Calculated properties

formula & space group & system & theory & remark & result \\
\hline
HfZr5Al3N3 & Cm & on the lattice of HfZr5Ga3N3 & PBEsol & - & lowest ω$_{opt}$(Γ) (< 0 if imaginary) 105.0 cm^-1 \\
Ca$_2$OTe & #129 & - & r2SCAN+D4 & - & lowest ω$_{opt}$(Γ) (< 0 if imaginary) 61.36 cm^-1; ε$_∞$ (isotropic average) 5.136; orientationally averaged refractive index in the long-wavelength limit 2.266 \\
Cd$_2$MnS$_3$ & #186 & (11-20)-plane biaxial strain: +1% & HSE06 & not the ground state & lowest ω$_{opt}$(Γ) (< 0 if imaginary) 27.64 cm^-1 \\
Cd$_2$ScBiO$_6$ & #146 & - & PBEsol & - & lowest ω$_{opt}$(Γ) (< 0 if imaginary) 90.11 cm^-1 \\
Mg$_2$HgZnSe$_4$ & #121 & - & PET-MAD-S 1.6+D3(BJ) (machine-learned potential) & - & lowest ω$_{opt}$(Γ) (< 0 if imaginary) 39.13 cm^-1 \\
SnB$_2$TiO$_6$ & #148 & (11-20)-plane biaxial strain: +0.8% & r²SCAN & - & lowest ω$_{opt}$(Γ) (< 0 if imaginary) -95.48 cm^-1; ε$_∞$ (isotropic average) 5.267; orientationally averaged refractive index in the long-wavelength limit 2.295 \\
SnGeTiO$_6$ & #149 & in the unit cell of SnGeSiO$_6$ & SOGGA11 & - & lowest ω$_{opt}$(Γ) (< 0 if imaginary) 111.5 cm^-1 \\
SrCa3Li2 & P4mm & - & PET-MAD-S 1.6 (machine-learned potential) & - & lowest ω$_{opt}$(Γ) (< 0 if imaginary) 58.70 cm^-1 \\
AlIn$_2$Se$_2$P$_2$ & #12 & - & HSE03 & - & lowest ω$_{opt}$(Γ) (< 0 if imaginary) -94.73 cm^-1 \\
ScZn$_2$SbSO$_5$ & #1 & - & r²SCAN & - & lowest ω$_{opt}$(Γ) (< 0 if imaginary) 90.16 cm^-1; ε$_∞$ (isotropic average) 4.962; orientationally averaged refractive index in the long-wavelength limit 2.228 \\
Ca3STe2 & I4/mmm & - & PBEsol & - & lowest ω$_{opt}$(Γ) (< 0 if imaginary) 51.26 cm^-1 \\
AgNCO & #11 & -4.5% uniaxial strain parallel to [100] & LDA & doubtful: it relaxed to a cell whose proportions differ from the given one's by over 8% & lowest ω$_{opt}$(Γ) (< 0 if imaginary) 34.42 cm^-1 \\